Sc₃Hf₂Zn₃ (No. 71) / DFT (r2SCAN) / volume: 19.5 Å³/atom
RbSrMgI5 (C2/c) / r²SCAN+rVV10 / volume: 46.4 Å³/atom